crystal	space group	theory	remark	E$_f$ [eV atom⁻¹]
TlAsTe$_2$	R3m, rhombohedral	r2SCAN+SOC	-	-0.1
ScSnO$_2$	R-3m, rhombohedral	rSCAN	doubtful: it includes the strain energy of another functional's geometry	-2.7
Mo$_2$Al	P-3m1, trigonal	DFT-PBEsol	-	-0.1
LaW$_2$Al$_4$	I4/mmm, tetragonal	DFT-HSE06	-	-0.2
Sr2SeH2	I4/mmm	AM05	-	-1.1
Rb5AuO2Te	P4/mmm	WC	doubtful: it includes the strain energy of another functional's geometry	-1.0
LiSrZnF6	P312	PET-MAD-S 1.6 (machine-learned potential)	-	-3.0
CaEr$_2$S$_3$	P-3m1, trigonal	DFT-PBEsol	-	-2.2
InWN$_3$	R3c, rhombohedral	SevenNet-0 (machine-learned potential)	-	-0.2
TaNb$_2$Rh$_3$	P4/mmm, tetragonal	DFT-HSE06	-	-0.6
MgPtCuIn	F-43m, cubic	DFT (LDA)	-	-0.4
CaLa$_2$Ga$_3$	P4/mmm, tetragonal	DFT-HSE06	-	-0.5